Simulation summary

1. surface reaction CH3CH2C_ads → CH3CHC_ads + H_ads on single-crystal Ru(10-15): rev-vdW-DF2 (remark: not checked against measurements) ΔrE for separately adsorbed species -0.46 eV
2. the reaction cyclo[C(CCH)CCHCHCHCH]* → cyclo[C(C)CCHCHCHCH]* + CH* on Mo(110) precovered with 10.7 O per nm², 1.12 nm² cell: optB88-vdW//rev-vdW-DF2 (remark: not checked against measurements; the layer rearranges into a higher form than its reference, and a lower one may exist; the layer has a lower arrangement that the search missed) ΔrE for separately adsorbed species -0.07 eV
3. the reaction chain-C6* → CCCCC* + C* on Rh(211), chain-C6: a chain of bare carbon atoms: rev-vdW-DF2 (remark: not checked against measurements) ΔrE for separately adsorbed species -0.32 eV
4. methylated amorphous SiO2 (a model of SiOCH), with 2.8 Si-CH3 and 1.4 OH per nm², reaction [C5H7O2]* + MoO2Cl2 → Cl* + [C5H7O2]MoO2Cl* at a full inhibitor layer of acetylacetone (enol) (bound by Hacac + OH* → C5H7O2* + H2O; 0.7 per nm²), 1.45 nm² cell: rev-vdW-DF2//r2SCAN+rVV10 (remark: not checked against measurements; one patch of a glass that a learned potential made; the slab may have a lower form) ΔE_rxn (separated reactants → adsorbed products) 0.95 eV